Simulation summary

[PBEsol] ZrSnSe₄, 2D sheet, uniaxially strained in-plane by +2.4%, normal to a shortest lattice vector: work function φ = 5.81 eV
[RPBE] VHfPTe₂, 2D sheet: work function φ = 4.69 eV
[r²SCAN] MoReS4, sheet, +1.6% biaxial strain in its plane: work function φ = 4.58 eV
[PBEsol] ordered NbS₁.₅Se₀.₅, 2D sheet, under an in-plane biaxial strain of +4.8%: work function φ = 6.08 eV
[PBE] ZrSnSe₃Te, 2D sheet, at the lattice parameters of ZrTiSe₃Te (remark: doubtful): work function φ = 4.73 eV
[r²SCAN] C, 2D sheet, uniaxially strained in-plane by +0.75%, normal to a shortest lattice vector (remark: doubtful): work function φ = 4.30 eV
[PBEsol] ScInSe₃, 2D sheet: work function φ = 6.13 eV
[PBEsol] NbWS₄, 2D sheet, under an in-plane biaxial strain of +2.4%: work function φ = 6.13 eV
[RPBE] SnMoS₄, 2D sheet, under an in-plane biaxial strain of +1%: work function φ = 5.92 eV
[vdW-DF2] TaSe₂, 2D sheet: work function φ = 5.69 eV
[PBEsol+SOC] MoReSe₄, 2D sheet: work function φ = 4.37 eV
[PBE] Mo2V2Se3Te5, sheet (remark: doubtful): work function φ = 4.65 eV
[PBEsol] ZrWSe4, sheet: work function φ = 4.92 eV
[rev-vdW-DF2] GeSb₂S₄, 2D sheet, uniaxially strained in-plane by +2.4%, normal to a shortest lattice vector (remark: doubtful): work function φ = 5.32 eV
[PBEsol] Mo2ReS3Se3, sheet, -1.5% biaxial strain in its plane (remark: doubtful): work function φ = 4.09 eV
[HSE06] CuSe, sheet, on the lattice of FeSe (remark: doubtful: this k-mesh is coarse for a metal): work function φ = 5.97 eV
[PBE] NbW2S6, sheet, -2% biaxial strain in its plane: work function φ = 5.76 eV